Simulation summary

| compound | space group | case | method | remark | enthalpy relative to the P42/mnm phase [meV atom⁻¹] |
|---|---|---|---|---|---|
| CSe2 | Pbcn | at 2 GPa | r²SCAN+rVV10 | doubtful: it includes the strain energy of another functional's geometry | -17.96 |